Calculated properties

Q: What does r²SCAN+rVV10 give for tetragonal (P42/nmc) HfO2:Li with Li at a cation-site fraction of 6.25% and compensating V_O at an O-site fraction of 4.69% (zero external stress, random alloy modelled by one Hf30Li2O61 SQS) (remark: this method missed its lab check; the tetragonal cell is distorted, and is tetragonal only on average)?
A: The orientationally averaged static dielectric constant, clamped cell is 34.3, the smallest principal value of εr^S (static) is 23.0, the middle eigenvalue of the static dielectric tensor at fixed strain is 24.5 and the largest principal static dielectric constant at fixed strain is 55.5.

Q: What does r2SCAN give for La-doped ferroelectric HfO2 (Pca21, 12.5% cation substitution, 3.12% of O sites vacant for charge compensation) with dopants filling adjacent (001) cation planes one after another (unstrained Hf28La4O62 supercell) (remark: the polar phase is strongly distorted)?
A: The orientationally averaged static dielectric constant, clamped cell is 23.6, the εa at fixed strain (static, long axis) is 22.8, the εb at fixed strain (static) is 23.9 and the static relative permittivity εr along the polar c-axis at constant strain is 24.2.

Q: What does LDA give for tetragonal (P42/nmc) HfO2 co-doped with 3.12 at.% Y and 3.12 at.% P (cation basis) (zero external stress, random alloy modelled by one Hf30YPO64 SQS) (remark: the same calculation in r2SCAN+rVV10 missed its lab check; the cell is held, and may deform if free)?
A: The orientationally averaged static dielectric constant, clamped cell is 41.9, the smallest principal value of εr^S (static) is 25.0, the middle eigenvalue of the static dielectric tensor at fixed strain is 47.9 and the largest principal static dielectric constant at fixed strain is 52.8.

Q: What does LDA give for layered perovskite Sr5Ti4O13 (Ruddlesden-Popper) with 1 K in place of Sr and 1 Ta in place of Ti for every 2 formula units (lowest-energy arrangement found, stress-free relaxation, SG C2, a ≤ b per the ideal Ruddlesden-Popper cell, single domain at 0 K with strain fixed) (remark: the same calculation in r2SCAN+rVV10 missed its lab check; the cell is polar, so this may be a frozen ferroelectric's response)?
A: The average static permittivity ⟨εs⟩ is 96.4, the static dielectric constant ε0 in the a direction is 129, the εb(0) is 132 and the εc(0) is 28.1.

Task: estimate the PBEsol result for perovskite KTaO3 with 2 Na for K in 8 formula units (one quasi-random cell, stress-free, space group P4/mmm, pseudocubic axes a ≤ b ≤ c, single domain at 0 K and fixed strain) (remark: the same calculation in r2SCAN+rVV10 missed its lab check; a very soft mode makes the permittivity uncertain along one axis; functionals disagree over twofold along one direction; the soft mode is very sensitive to the pseudopotentials).
Answer: average static permittivity ⟨εs⟩ 399, static dielectric constant ε0 in the a direction 371, εb(0) 371 and εc(0) 453

Q: What does LDA give for 12.5 cat.% La + 6.25 cat.% Si co-doped tetragonal HfO2 (P42/nmc) with compensating O vacancies on 3.12% of O sites (zero external stress, random alloy modelled by one Hf26La4Si2O62 SQS) (remark: the same calculation in r2SCAN+rVV10 missed its lab check; the tetragonal cell is distorted, and is tetragonal only on average)?
A: The orientationally averaged static dielectric constant, clamped cell is 24.5, the smallest principal value of εr^S (static) is 22.5, the middle eigenvalue of the static dielectric tensor at fixed strain is 24.2 and the largest principal static dielectric constant at fixed strain is 26.8.

Q: What does PBEsol give for anatase TiO2 co-doped with 1 Gd substituting for Ti and 1 interstitial H per 16 formula units (minimum-energy configuration found, unstressed, SG Pm, ideal anatase axes a ≤ b, single-domain, T = 0 K, clamped strain) (remark: the same calculation in r2SCAN+rVV10 missed its lab check; a very soft mode makes the permittivity uncertain along one axis; functionals disagree on whether it's polar)?
A: The average static permittivity ⟨εs⟩ is 49.7, the static dielectric constant ε0 in the a direction is 63.4, the εb(0) is 55.8 and the εc(0) is 29.8.

Task: estimate the r²SCAN+rVV10 result for tetragonal (P42/nmc) HfO2 with Sc on 3.12% of the cation sites and V on 3.12% of the cation sites (stress-free, one quasi-random Hf30ScVO64 cell) (remark: this method missed its lab check; the cell is held, and may deform if free; linear only in small fields; functionals disagree widely).
Answer: orientationally averaged static dielectric constant, clamped cell 66.9, smallest principal value of εr^S (static) 19.0, middle eigenvalue of the static dielectric tensor at fixed strain 77.5 and largest principal static dielectric constant at fixed strain 104.4

Q: What does PBEsol give for polar Pca2₁ Hf0.75Zr0.25O2 containing Al on 6.25% of cation sites together with compensating O-site vacancies on 1.56% of O sites (zero external stress, random alloy modelled by one Hf23Zr7Al2O63 SQS)?
A: The orientationally averaged static dielectric constant, clamped cell is 25.2, the εa at fixed strain (static, long axis) is 20.9, the εb at fixed strain (static) is 25.7 and the static relative permittivity εr along the polar c-axis at constant strain is 28.8.

Task: estimate the r²SCAN+rVV10 result for Nd-doped m-ZrO2 (P21/c), 6.25 cat% Nd, with 1.56% compensating O vacancies (in-plane lattice fixed to the polar phase's (111) plane at +2% biaxial strain, most stable orientation of this phase, one Zr30Nd2O63 special quasirandom structure) (remark: not checked against measurements).
Answer: orientationally averaged static dielectric constant, clamped cell 21.7, static permittivity normal to the film at fixed strain, with its long axis at about 55° to the film's normal, its twofold axis at about 55° to the film's normal and the normal within its obtuse angle 22.1, direction-averaged optical permittivity 4.98, smallest principal value of εr^S (static) 18.9, middle eigenvalue of the static dielectric tensor at fixed strain 22.4 and largest principal static dielectric constant at fixed strain 23.9

Q: What does r²SCAN+rVV10 give for tetragonal (P42/nmc) HfO2:Be with Be at a cation-site fraction of 3.12% and compensating V_O at an O-site fraction of 1.56% (in-plane lattice fixed to the polar phase's (111) plane at -2% biaxial strain, most stable orientation of this phase, one Hf31BeO63 special quasirandom structure) (remark: this method missed its lab check; the tetragonal cell is distorted, and is tetragonal only on average)?
A: The orientationally averaged static dielectric constant, clamped cell is 27.4, the static εzz at fixed strain, z along the film normal and the fourfold axis at about 55° to z is 29.3, the smallest principal value of εr^S (static) is 18.9, the middle eigenvalue of the static dielectric tensor at fixed strain is 31.5 and the largest principal static dielectric constant at fixed strain is 32.0.

Q: What does HSE06 give for Ti-doped polar orthorhombic Hf0.25Zr0.75O2 (Pca2₁) with Ti on 3.12% of cation sites (zero external stress, random alloy modelled by one Zr24Hf7TiO64 SQS)?
A: The orientationally averaged static dielectric constant, clamped cell is 25.0, the εa at fixed strain (static, long axis) is 21.1, the εb at fixed strain (static) is 27.0 and the static relative permittivity εr along the polar c-axis at constant strain is 26.9.

Task: estimate the PBEsol result for (Zn, H) co-doped rutile TiO2 (1 Ti-site Zn and 2 interstitial H in 16 f.u.) (configuration: lowest energy found, geometry: stress-free, space group: P1, axes: ideal rutile with a ≤ b, single domain, 0 K, fixed strain) (remark: the same calculation in r2SCAN+rVV10 missed its lab check; the rutile cell can't hold a distortion that may lower it; a very soft mode makes the permittivity uncertain along one axis; functionals disagree over twofold along one direction; functionals disagree on whether it's polar; the cell is polar, so this may be a frozen ferroelectric's response; undoped rutile TiO2 comes out much too soft).
Answer: average static permittivity ⟨εs⟩ 305, static dielectric constant ε0 in the a direction 136, εb(0) 185 and εc(0) 590

Task: estimate the PBEsol result for Hf0.5Zr0.5O2:Zn,W (6.25 and 6.25 cat%, respectively) in the monoclinic P21/c phase (zero external stress, random alloy modelled by one Hf14Zr14Zn2W2O64 SQS).
Answer: orientationally averaged static dielectric constant, clamped cell 21.0, smallest principal value of εr^S (static) 17.4, middle eigenvalue of the static dielectric tensor at fixed strain 22.1 and largest principal static dielectric constant at fixed strain 23.6

Q: What does r²SCAN+rVV10 with PBEsol's Born charges and ε∞ give for perovskite CaTiO3 with 2 Na for Ca and 1 O vacancy in 8 formula units (lowest arrangement found, stress-free, space group P1, pseudocubic axes a ≤ b ≤ c, single domain at 0 K and fixed strain) (remark: this method missed its lab check; the perovskite cell's tilts and polarity may come from its cation order; the cell is polar, so this may be a frozen ferroelectric's response; its force constants are noisier than usual; r2SCAN+rVV10 overestimates undoped CaTiO3's permittivity)?
A: The average static permittivity ⟨εs⟩ is 96.3, the static dielectric constant ε0 in the a direction is 88.1, the εb(0) is 60.4 and the εc(0) is 140.

Task: estimate the PBEsol result for polar o-phase HfO2 (Pca2_1) doped with Ca on 3.12% of cation sites, with 1.56% of the O sites vacant for charge compensation and a further 3.12% vacant uncompensated (zero external stress, random alloy modelled by one Hf31CaO61 SQS) (remark: not checked against measurements).
Answer: orientationally averaged static dielectric constant, clamped cell 22.5, direction-averaged optical permittivity 5.49, εa at fixed strain (static, long axis) 20.1, εb at fixed strain (static) 24.1 and static relative permittivity εr along the polar c-axis at constant strain 23.3

Q: What does PBEsol give for Ti-doped polar orthorhombic Hf0.5Zr0.5O2 (Pca2₁) with Ti on 12.5% of cation sites ((001) film, -2% biaxial strain, one Hf14Zr14Ti4O64 SQS) (remark: not checked against measurements)?
A: The orientationally averaged static dielectric constant, clamped cell is 25.8, the out-of-plane static dielectric constant at fixed strain is 27.0, the direction-averaged optical permittivity is 5.64, the εa at fixed strain (static, long axis) is 23.0, the εb at fixed strain (static) is 27.5 and the static relative permittivity εr along the polar c-axis at constant strain is 27.0.

Task: estimate the LDA result for tetragonal (P42/nmc) HfO2 with Ba on 6.25% of the cation sites and Nb on 12.5% of the cation sites (stress-free, one quasi-random Hf26Nb4Ba2O64 cell) (remark: the same calculation in r2SCAN+rVV10 missed its lab check; the tetragonal cell is distorted, and is tetragonal only on average; the cell is held, and may deform if free).
Answer: orientationally averaged static dielectric constant, clamped cell 31.1, smallest principal value of εr^S (static) 19.4, middle eigenvalue of the static dielectric tensor at fixed strain 32.4 and largest principal static dielectric constant at fixed strain 41.4

Task: estimate the PBEsol result for O-deficient Sr-doped monoclinic Hf0.5Zr0.5O2 (P21/c), 3.12% of cations replaced by Sr, 1.56% of O sites vacant to balance the dopant and 3.12% more vacant and uncompensated (zero external stress, random alloy modelled by one Zr16Hf15SrO61 SQS) (remark: not checked against measurements).
Answer: orientationally averaged static dielectric constant, clamped cell 20.3, direction-averaged optical permittivity 5.88, smallest principal value of εr^S (static) 16.7, middle eigenvalue of the static dielectric tensor at fixed strain 20.9 and largest principal static dielectric constant at fixed strain 23.3

Task: estimate the PBEsol result for perovskite CaTiO3 with 2 Nd for Ca and 1 Ca vacancy in 8 formula units (lowest arrangement found, stress-free, space group Pmm2, pseudocubic axes a ≤ b ≤ c, single domain at 0 K and fixed strain) (remark: the same calculation in r2SCAN+rVV10 missed its lab check; the perovskite cell's tilts and polarity may come from its cation order; a very soft mode makes the permittivity uncertain along one axis; the cell is polar, so this may be a frozen ferroelectric's response; r2SCAN+rVV10 overestimates undoped CaTiO3's permittivity).
Answer: average static permittivity ⟨εs⟩ 119, static dielectric constant ε0 in the a direction 207, εb(0) 107 and εc(0) 44.1

Q: What does HSE06 give for tetragonal (P42/nmc) ZrO2 co-doped with 6.25 at.% Sr and 12.5 at.% Ta (cation basis) (zero external stress, random alloy modelled by one Zr26Ta4Sr2O64 SQS) (remark: the same calculation in r2SCAN+rVV10 missed its lab check; the tetragonal cell is distorted, and is tetragonal only on average)?
A: The orientationally averaged static dielectric constant, clamped cell is 35.2, the smallest principal value of εr^S (static) is 19.3, the middle eigenvalue of the static dielectric tensor at fixed strain is 32.5 and the largest principal static dielectric constant at fixed strain is 53.9.

Task: estimate the LDA result for phosphorus-doped, titanium-deficient rutile TiO2 (4 P_Ti and 1 Ti vacancy per 12-formula-unit supercell) (configuration: lowest energy found, geometry: stress-free, space group: C2, axes: ideal rutile with a ≤ b, single domain, 0 K, fixed strain) (remark: the same calculation in r2SCAN+rVV10 missed its lab check; the rutile cell is partly reconstructed; undoped rutile TiO2 comes out much too soft).
Answer: average static permittivity ⟨εs⟩ 20.1, static dielectric constant ε0 in the a direction 19.5, εb(0) 20.8 and εc(0) 20.0

Q: What does LDA give for (Bi, Sc) co-substituted perovskite SrTiO3 (1 Bi on Sr sites and 1 Sc on Ti sites per 8 formula units) (one quasi-random cell, stress-free, space group R3, pseudocubic axes a ≤ b ≤ c, single domain at 0 K and fixed strain) (remark: the same calculation in r2SCAN+rVV10 missed its lab check; the cell is polar, so this may be a frozen ferroelectric's response; omits the quantum motion that keeps real SrTiO3 non-polar)?
A: The average static permittivity ⟨εs⟩ is 70.5, the static dielectric constant ε0 in the a direction is 70.5, the εb(0) is 70.5 and the εc(0) is 70.5.

Task: estimate the r2SCAN result for tetragonal P42/nmc HfO2 co-doped with Al on 6.25% of cation sites and H on 3.12% of anion sites (zero external stress, random alloy modelled by one Hf30Al2O62H2 SQS) (remark: the same calculation in r2SCAN+rVV10 missed its lab check; the tetragonal cell is distorted, and is tetragonal only on average; the cell is held, and may deform if free; functionals disagree widely).
Answer: orientationally averaged static dielectric constant, clamped cell 36.7, smallest principal value of εr^S (static) 17.6, middle eigenvalue of the static dielectric tensor at fixed strain 33.1 and largest principal static dielectric constant at fixed strain 59.4